Calculated properties

monoclinic TlAgMoCl$_{6}$ (space group P2$_{1}$, monoclinic) / r2SCAN+U+rVV10 / site moments (Ag): -0.29 μB / site moments (Mo): 1.97 μB
monoclinic Li$_{2}$SrNpCl$_{8}$ (space group P2/m, monoclinic) / r2SCAN+rVV10 / site moments (Np): 2.84 μB
Ti3Mo2Co (space group P4/mmm) / r2SCAN / site moments (Mo): -0.04 μB / site moments (Co): 1.27 μB
orthorhombic Ba$_{8}$In$_{2}$Sn (space group Immm, orthorhombic) / r2SCAN / site moments (In): -0.09 μB
tetragonal FeSn$_{4}$ (space group I4/mmm, tetragonal) / r2SCAN / site moments (Fe): 2.20 μB / site moments (Sn): -0.04 μB
tetragonal La$_{2}$Ni$_{3}$RuSb$_{4}$ (space group P$\bar{4}$m2, tetragonal) / r2SCAN / site moments (Ru): 0.62 μB
trigonal KScPuCl$_{6}$ (space group P$\bar{3}$1c, trigonal) / r2SCAN+rVV10 / site moments (Sc): 0.20 μB / site moments (Pu): 5.25 μB
triclinic C$_{2}$H$_{18}$CoN$_{2}$O$_{12}$S$_{2}$ (space group P$\bar{1}$, triclinic) / r2SCAN+U+rVV10 / site moments (Co): 2.65 μB